Calculated properties

- monoclinic CH3NH3InI3 (#6): r2SCAN+rVV10 reflectance at 450 nm 15 %, reflectance at 550 nm 12 %, reflectance at 633 nm 11 %, reflectance at 650 nm 10 %
- tetragonal CrV4W4 (#139): r²SCAN reflectance at 450 nm 57 %, reflectance at 550 nm 57 %, reflectance at 633 nm 58 %, reflectance at 650 nm 59 %
- Mg5Pd6Bi (Cmmm): r²SCAN reflectance at 450 nm 48 %, reflectance at 550 nm 58 %, reflectance at 633 nm 62 %, reflectance at 650 nm 64 %
- tetragonal BiNbPd (#139): r²SCAN reflectance at 450 nm 48 %, reflectance at 550 nm 49 %, reflectance at 633 nm 53 %, reflectance at 650 nm 55 %
- Ca2PtCu3Ga4 (P-4m2): r²SCAN reflectance at 450 nm 65 %, reflectance at 550 nm 73 %, reflectance at 633 nm 75 %, reflectance at 650 nm 74 %
- tetragonal AuHgMg2Sc2Zn2 (#115): r²SCAN reflectance at 450 nm 48 %, reflectance at 550 nm 38 %, reflectance at 633 nm 49 %, reflectance at 650 nm 51 %
- Ba2Mg6In3 (P-62m): r²SCAN reflectance at 450 nm 59 %, reflectance at 550 nm 51 %, reflectance at 633 nm 54 %, reflectance at 650 nm 54 %
- tetragonal CFePtY2 (#123): r²SCAN reflectance at 450 nm 45 %, reflectance at 550 nm 47 %, reflectance at 633 nm 49 %, reflectance at 650 nm 49 %
- monoclinic Mn2V9 (#12): r²SCAN reflectance at 450 nm 56 %, reflectance at 550 nm 60 %, reflectance at 633 nm 60 %, reflectance at 650 nm 60 %
- cubic In12La4Ni (#229): r²SCAN reflectance at 450 nm 64 %, reflectance at 550 nm 69 %, reflectance at 633 nm 69 %, reflectance at 650 nm 69 %
- rhombohedral Ba2CaPt9 (#166): r²SCAN reflectance at 450 nm 52 %, reflectance at 550 nm 56 %, reflectance at 633 nm 60 %, reflectance at 650 nm 60 %
- tetragonal NiPd4Zn5 (#123): r²SCAN reflectance at 450 nm 50 %, reflectance at 550 nm 53 %, reflectance at 633 nm 59 %, reflectance at 650 nm 61 %
- SbAs2P (R3m): r2SCAN+rVV10 reflectance at 450 nm 60 %, reflectance at 550 nm 58 %, reflectance at 633 nm 58 %, reflectance at 650 nm 58 %
- monoclinic HfMnTi4 (#12): r²SCAN reflectance at 450 nm 57 %, reflectance at 550 nm 57 %, reflectance at 633 nm 56 %, reflectance at 650 nm 56 %
- tetragonal AlPt2V (#123): r²SCAN reflectance at 450 nm 56 %, reflectance at 550 nm 54 %, reflectance at 633 nm 53 %, reflectance at 650 nm 53 %
- orthorhombic AgGa3Sr2 (#69): r²SCAN reflectance at 450 nm 30 %, reflectance at 550 nm 59 %, reflectance at 633 nm 70 %, reflectance at 650 nm 70 %
- tetragonal B2Ta2V (#127): r²SCAN reflectance at 450 nm 48 %, reflectance at 550 nm 52 %, reflectance at 633 nm 53 %, reflectance at 650 nm 53 %
- hexagonal Cu3Zn2Zr (#194): r²SCAN reflectance at 450 nm 46 %, reflectance at 550 nm 54 %, reflectance at 633 nm 61 %, reflectance at 650 nm 62 %
- orthorhombic B6Nb2Ti3 (#65): r²SCAN reflectance at 450 nm 47 %, reflectance at 550 nm 48 %, reflectance at 633 nm 48 %, reflectance at 650 nm 48 %
- Sr2LaCu6 (P6/mmm): r²SCAN reflectance at 450 nm 48 %, reflectance at 550 nm 49 %, reflectance at 633 nm 61 %, reflectance at 650 nm 62 %
- orthorhombic AgCo2La4 (#63): r²SCAN reflectance at 450 nm 52 %, reflectance at 550 nm 56 %, reflectance at 633 nm 60 %, reflectance at 650 nm 60 %
- cubic As6Ir7Mg4 (#229): r²SCAN reflectance at 450 nm 40 %, reflectance at 550 nm 49 %, reflectance at 633 nm 50 %, reflectance at 650 nm 49 %
- orthorhombic CuGa5La6 (#65): r²SCAN reflectance at 450 nm 59 %, reflectance at 550 nm 61 %, reflectance at 633 nm 58 %, reflectance at 650 nm 59 %
- cubic PdSnV6 (#200): r²SCAN reflectance at 450 nm 57 %, reflectance at 550 nm 60 %, reflectance at 633 nm 59 %, reflectance at 650 nm 60 %
- CuAu6 (P4/mmm): r²SCAN reflectance at 450 nm 53 %, reflectance at 550 nm 60 %, reflectance at 633 nm 69 %, reflectance at 650 nm 72 %
- orthorhombic Ge4IrLa2Ni (#38): r²SCAN reflectance at 450 nm 41 %, reflectance at 550 nm 45 %, reflectance at 633 nm 49 %, reflectance at 650 nm 50 %
- hexagonal AsC2SbTa4 (#187): r²SCAN reflectance at 450 nm 47 %, reflectance at 550 nm 55 %, reflectance at 633 nm 60 %, reflectance at 650 nm 60 %
- orthorhombic NiRh2W (#59): r²SCAN reflectance at 450 nm 64 %, reflectance at 550 nm 60 %, reflectance at 633 nm 61 %, reflectance at 650 nm 60 %
- hexagonal Al3AuCa3Si2 (#189): r²SCAN reflectance at 450 nm 55 %, reflectance at 550 nm 61 %, reflectance at 633 nm 55 %, reflectance at 650 nm 54 %
- tetragonal BNiRu2Zr (#123): r²SCAN reflectance at 450 nm 52 %, reflectance at 550 nm 55 %, reflectance at 633 nm 51 %, reflectance at 650 nm 50 %
- tetragonal PdTi2W (#123): r²SCAN reflectance at 450 nm 60 %, reflectance at 550 nm 67 %, reflectance at 633 nm 66 %, reflectance at 650 nm 65 %
- tetragonal AgAlSn2Sr (#119): r²SCAN reflectance at 450 nm 56 %, reflectance at 550 nm 60 %, reflectance at 633 nm 54 %, reflectance at 650 nm 52 %